Computed values

Task: estimate the DFT (r2SCAN) result for CaZr2O5 (Cmcm).
Answer: formation energy from the elements -3.63 eV per atom

Q: What does a search for surface states (r2SCAN) give for Cu2MgSiSe2S2 (C2)?
A: The semilocal-DFT surface bandgap is 1.68 eV.

Task: estimate the DFT (r2SCAN) result for a (011)-oriented surface of Sn16O31Se (#42).
Answer: surface energy 1.16 J/m^2

Task: estimate the hybrid DFT (HSE06) result for MgHfN2 (#141).
Answer: net spin moment 0.00 μB per atom

Task: estimate the r2SCAN0 result for Cs24LaPr7O24 (#8) (remark: 4f moments left out).
Answer: net spin moment 0.00 μB per atom

Task: estimate the DFT (r2SCAN) result for Cs3Sr2F7 (#139).
Answer: calculated E_g 6.68 eV

Task: estimate the r2SCAN+rVV10 result for Ta2VSe2S4 (C2/m).
Answer: energy barrier for interlayer sliding 2.75 meV Å⁻² and interlayer slip barrier (harder-to-shear interface if there are two) 2.75 meV Å⁻²

Task: estimate the DFT (r2SCAN) result for Hf5ZrN4 (#12).
Answer: volumetric mass density 12.33 g/cm^3, decomposition energy (negative if stable) 76 meV per atom, cohesive energy E_c 7.20 eV per atom and DOS at the Fermi level 0.42 per eV per atom

Q: What does r2SCAN+U give for Mg3Fe3(AsO4)4 (#14)?
A: The bulk modulus B_0 is 64 GPa.

Q: What does DFT (r2SCAN) give for Ta3Al2Si4 (#5)?
A: The calculated E_g is 0.00 eV.

Q: What does DFT (r2SCAN) give for a (001)-oriented surface of Th3AsTe3 (#11)?
A: The adsorption energy of the undissociated H2 molecule with the r²SCAN meta-GGA is -0.18 eV.

Q: What does PBE0 give for CaLaAgF6 (P3)?
A: The net spin moment is 0.00 μB per atom.

Task: estimate the DFT (r2SCAN) result for Sc2GaAs (Cmcm).
Answer: net spin moment 0.00 μB per atom

Task: estimate the DFT (r2SCAN) result for La3PBr3 (#214).
Answer: formation energy from the elements -1.99 eV per atom

Task: estimate the DFT (r2SCAN) result for spinel zinc indate (#227) (remark: without LO-TO splitting).
Answer: highest phonon wavenumber at q = 0 (without LO–TO splitting) 595 cm-1

Q: What does a learned potential (on structures that it relaxed and DFT didn't) give for Mg11Mn2O13 (P-1) (ion: Cu, by: interstitial, directions: 1)?
A: The E_m (Cu_i, lowest-barrier path, MLIP) is 0.245 eV.